{"formula": "cyclo[C(CH2CH3)CH(O)CHCHCHCH] adsorbed on Ru(10-11)", "xc": "rev-vdW-DF2", "nearest surface Ru distance from adsorbate C [Å]": 2.12, "nearest surface Ru distance from adsorbate O [Å]": 2.09, "max. C-C bond length (adsorbate) [Å]": 1.53, "C-O bond length of the adsorbed species [Å]": 1.46}